| formula | symmetry | case | theory | volume [Å³ per atom] |
|---|---|---|---|---|
| tetragonal CdLiPTe4 | #82 | -0.8% [110] uniaxial strain | r²SCAN | 34.2 |